[r2SCAN+rVV10] Pd₆GeSi₂ (space group P6̄2m), biaxially strained by +1% in the (0001) plane: density of states within about 0.2 eV of the Fermi level = 0.199 states/eV per atom
[PW91] SnInAg₅Sb (space group Pmm2), +3% (001) biaxial strain, out-of-plane dimension fixed: density of states within about 0.2 eV of the Fermi level = 0.346 states/eV per atom, energy relative to the unstrained cell = 14.54 meV/atom, mean in-plane stress, positive in tension = 3.436 GPa